DFT results

crystal & case & functional & average tin–sulfur bond length [angstrom] & average tin–carbon bond length [angstrom] & nearest S–H distance between neighboring molecules [angstrom] & shortest intermolecular S···S distance [angstrom] & shortest intermolecular H···H distance [angstrom] & nearest Sn–S distance between neighboring molecules [angstrom] \\
\hline
solid Sn(C4H9)2(C4H6S2) (C4H9 has SMILES [CH2-]CCC, C4H6S2 has SMILES CC([S-])=C(C)[S-]) & molecular solid crystallizing in P$\bar{1}$, primitive cell containing 4 formula units & rev-vdW-DF2 & 2.498 & 2.179 & 2.71 & 3.42 & 2.07 & 3.01 \\